compound  space group  system  method  result
scheelite strontium tungstate  No. 88  [110] axis strained by +1.6%, remaining dimensions unchanged  PET-MAD-S 1.6 (machine-learned potential)  strain energy 1.523 meV/atom; applied uniaxial stress (σ > 0 for tension) 2.038 GPa
triclinic In₃ZnPTeSe₃  No. 1  -  hybrid DFT (HSE06)  highest zone-center phonon frequency of the computed cell 330.0 1/cm; mixing energy relative to ZnIn₃PTe₄ and ZnIn₃PSe₄ in the P1 structure 5.116 meV/atom
monoclinic PbSnF₂Br₂  No. 6  -  DFT-LDA  calculated electronic band gap 2.2 eV
orthorhombic ZnBaTe₂O₇  No. 40  (001) in-plane biaxial strain of -3%  hybrid DFT (HSE06)  distance from barium to the furthest atom in its first coordination sphere 2.928 Å; (001) out-of-plane strain 1.217 %